Calculated properties

compound & symmetry & case & theory & theoretical band gap E_g [eV] & experimental value \\
\hline
diantimony triselenide (Sb₂Se₃) & No. 62 & atomically thin sheet, 2-layer stack & PBEsol+D3 & 0.7 & bulk Sb2Se3 (orthorhombic, Pnma): band gap = 1.2 eV (0 K, approximate) \\